Crystal, Method, Remark, Result
tetragonal TaRu (101)/TiSi2 (021) [Cmcm] junction, r2SCAN+rVV10, -, ideal work of separation (W_sep) 3.77 J m⁻²; shortest interatomic distance across the interface 2.37 angstrom; ΔΦ (TaRu relative to TiSi2) -0.296 eV
Fm-3m CoSi2(111) on C2/c Nb2O5(100), r2SCAN+rVV10, this method failed a lab check: work of separation, ideal work of separation (W_sep) 0.936 J m⁻²
tetragonal InGaSb2 (100) [zincblende (110)]/cubic Cu3TaS4 (110) junction, r2SCAN+rVV10, -, ideal work of separation (W_sep) 0.653 J m⁻²; shortest interatomic distance across the interface 2.47 angstrom; dipole potential step across the interface 0.104 eV
monoclinic InTaO4 (010)/orthorhombic Ba2ZnSb2 (010) junction, r2SCAN+rVV10, -, ideal work of separation (W_sep) 1.42 J m⁻²; shortest interatomic distance across the interface 2.63 angstrom; dipole potential step across the interface 1.71 eV
hexagonal Pr (0001)/hexagonal HfB2 (0001) junction, r2SCAN+rVV10, -, ideal work of separation (W_sep) 4.58 J m⁻²; shortest interatomic distance across the interface 2.73 angstrom; ΔΦ (Pr relative to HfB2) -2.85 eV
Na(110) on LaScO3(100) (orthorhombic perovskite structure), r2SCAN+rVV10, this method failed a lab check: a work of adhesion's change between two substrates, separation work 0.710 J m⁻²; work of adhesion (limited to the metal's work of cohesion) 0.526 J m⁻²; Young–Dupré contact angle 0 degrees
"tetragonal MoB (001)/cubic GaSb (110) junction, coincidence cell 2", r2SCAN+rVV10, this method failed a lab check: work of separation, ideal work of separation (W_sep) 1.53 J m⁻²
trigonal MgI2 (01-11)/tetragonal SrWO4 (101) junction, r2SCAN+rVV10, -, ideal work of separation (W_sep) 0.467 J m⁻²; shortest interatomic distance across the interface 2.02 angstrom; dipole potential step across the interface 2.08 eV
Pn-3m Cu2O(111) on Fm-3m SrS(100), r2SCAN+rVV10, -, ideal work of separation (W_sep) 1.14 J m⁻²; shortest interatomic distance across the interface 2.21 angstrom; dipole potential step across the interface 1.53 eV
tetragonal SnO2 (100)/hexagonal AlN (10-10) junction, r2SCAN+rVV10, -, ideal work of separation (W_sep) 2.76 J m⁻²; shortest interatomic distance across the interface 1.82 angstrom; dipole potential step across the interface 2.12 eV
rhombohedral RbLaO2 (10-14)/tetragonal CuInS2 (110) junction, r2SCAN+rVV10, -, ideal work of separation (W_sep) 0.705 J m⁻²; shortest interatomic distance across the interface 2.04 angstrom; dipole potential step across the interface -1.89 eV
orthorhombic PtGe2 (010)/palmierite-type Sr3V2O8 (01-12) junction, r2SCAN+rVV10, this method failed a lab check: work of separation, ideal work of separation (W_sep) 0.842 J m⁻²
Hf-ended SrHfO3 (101)–Re (0001) interface, r2SCAN+rVV10, this method failed a lab check: a work of adhesion's change between two substrates, separation work 1.58 J m⁻²; work of adhesion (limited to the metal's work of cohesion) 1.58 J m⁻²; Young–Dupré contact angle 121 degrees
tetragonal TiAl3 (112)/body-centered cubic Na (110) junction, r2SCAN+rVV10, -, ideal work of separation (W_sep) 1.02 J m⁻²; shortest interatomic distance across the interface 2.94 angstrom; ΔΦ (TiAl3 relative to Na) 1.27 eV
P2/c NiWO4(010) on P2/c MgWO4(010), r2SCAN+rVV10, -, ideal work of separation (W_sep) 1.35 J m⁻²; shortest interatomic distance across the interface 2.21 angstrom; dipole potential step across the interface 0.504 eV
hexagonal Mg (0001)/Cu3Au-type NbIr3 (111) junction, r2SCAN+rVV10, -, ideal work of separation (W_sep) 3.04 J m⁻²; shortest interatomic distance across the interface 2.56 angstrom; ΔΦ (Mg relative to NbIr3) -1.46 eV
trigonal HfS2 (0001)/cubic ZnS (111)A junction, r2SCAN+rVV10, -, ideal work of separation (W_sep) 0.389 J m⁻²; shortest interatomic distance across the interface 2.75 angstrom; dipole potential step across the interface -0.435 eV
rhombohedral Bi2Te2Se (0001)/rhombohedral Bi2Te2S (0001) junction, r2SCAN+rVV10, -, ideal work of separation (W_sep) 0.298 J m⁻²; shortest interatomic distance across the interface 3.87 angstrom; dipole potential step across the interface -0.00352 eV
tetragonal Sn (101)/tetragonal Ti5Se4 (110) junction, r2SCAN+rVV10, -, ideal work of separation (W_sep) 0.869 J m⁻²; shortest interatomic distance across the interface 2.84 angstrom; ΔΦ (Sn relative to Ti5Se4) 0.510 eV
"cubic NaCl (110)/monoclinic Ta2O5 (100) junction, coincidence cell 2", r2SCAN+rVV10, -, ideal work of separation (W_sep) 0.578 J m⁻²; shortest interatomic distance across the interface 2.24 angstrom; dipole potential step across the interface -0.854 eV
monoclinic CuAl (11-2)/hexagonal V2AlC (10-10) junction, r2SCAN+rVV10, -, ideal work of separation (W_sep) 2.39 J m⁻²; shortest interatomic distance across the interface 2.06 angstrom; ΔΦ (CuAl relative to V2AlC) 0.0665 eV
fcc Cu (100)/cubic ZrN (100) junction, r2SCAN+rVV10, -, ideal work of separation (W_sep) 2.18 J m⁻²; shortest interatomic distance across the interface 2.14 angstrom; ΔΦ (Cu relative to ZrN) 2.51 eV
cubic TaN (100)/hexagonal La (0001) junction, r2SCAN+rVV10, -, ideal work of separation (W_sep) 2.41 J m⁻²; shortest interatomic distance across the interface 2.54 angstrom; ΔΦ (TaN relative to La) -0.426 eV
F-43m GaAs(110) on Pbam Bi2Al4O9(010), r2SCAN+rVV10, -, ideal work of separation (W_sep) 0.433 J m⁻²; shortest interatomic distance across the interface 1.92 angstrom; dipole potential step across the interface 1.27 eV
Fm-3m Ar(110) on I-42d CuInSe2(101), r2SCAN+rVV10, -, ideal work of separation (W_sep) 0.135 J m⁻²; shortest interatomic distance across the interface 3.40 angstrom; dipole potential step across the interface -0.212 eV
tetragonal Sn (110)/cubic Co2MnSi (211) junction, r2SCAN+rVV10, -, ideal work of separation (W_sep) 2.61 J m⁻²; shortest interatomic distance across the interface 2.55 angstrom; ΔΦ (Sn relative to Co2MnSi) 0.251 eV
body-centered cubic Na (100)/monoclinic HfTe3 (001) junction, r2SCAN+rVV10, -, ideal work of separation (W_sep) 0.964 J m⁻²; shortest interatomic distance across the interface 3.10 angstrom; ΔΦ (Na relative to HfTe3) -2.19 eV
orthorhombic Si2N2O (110)/rhombohedral IrF3 (01-12) junction, r2SCAN+rVV10, -, ideal work of separation (W_sep) 2.15 J m⁻²; shortest interatomic distance across the interface 1.79 angstrom; dipole potential step across the interface -1.28 eV
orthorhombic YGe (001)/cubic TiN (100) junction, r2SCAN+rVV10, -, ideal work of separation (W_sep) 1.10 J m⁻²; shortest interatomic distance across the interface 2.45 angstrom; ΔΦ (YGe relative to TiN) 0.371 eV
P42/nmc HfO2(001) on R-3 ZnGeO3(0001), r2SCAN+rVV10, -, ideal work of separation (W_sep) 0.838 J m⁻²; shortest interatomic distance across the interface 1.96 angstrom; dipole potential step across the interface 0.272 eV
C2/m Ni3Sn4(100) on P-3m1 PtSe2(0001), r2SCAN+rVV10, -, ideal work of separation (W_sep) 1.24 J m⁻²; shortest interatomic distance across the interface 2.21 angstrom; ΔΦ (Ni3Sn4 relative to PtSe2) -0.746 eV
cubic GaAs (110)/triclinic Te3SeO8 (001) junction, r2SCAN+rVV10, -, ideal work of separation (W_sep) 0.309 J m⁻²; shortest interatomic distance across the interface 1.93 angstrom; dipole potential step across the interface 0.385 eV